1. CuNbO2F2 (space group Cmcm): DFT-r2SCAN calculated minimum direct band gap 0.79 eV
2. ordered LiI0.4Br0.6 (space group I4/mmm): DFT-r2SCAN calculated minimum direct band gap 5.12 eV
3. K3TlF4 (space group Pm-3m): DFT-HSE06 calculated minimum direct band gap 5.23 eV, volumetric mass density 4.06 g/cm³, signed distance to the hull of all other phases (positive above) 19 meV per atom
4. PdHfTe2 (space group P3m1): DFT-HSE06 calculated minimum direct band gap 1.29 eV
5. RbCuTiTe3 (space group C222_1): DFT-HSE06 calculated minimum direct band gap 1.66 eV
6. rock-salt CsBr: DFT-HSE06 calculated minimum direct band gap 5.57 eV; vs expt.: CsBr (CsCl type, Pm-3m): band gap = 7.3 eV (mostly low-temperature values)
7. In4Te3 (space group Pnnm): DFT-HSE06 calculated minimum direct band gap 0.48 eV; vs expt.: band gap = 0.48 eV (In4Se3 type, orthorhombic, direct)
8. RhSi3SbAs2 (space group Cm): DFT-HSE06 calculated minimum direct band gap 1.23 eV
9. AgC2O2 (space group C2/m): DFT-HSE06 calculated minimum direct band gap 2.41 eV
10. Ba2AuO3 (space group C2/m): DFT-HSE06 calculated minimum direct band gap 2.97 eV, calculated E_g^SOC 2.47 eV
11. CsNaAs2 (space group C2221): DFT-HSE06 calculated minimum direct band gap 0.94 eV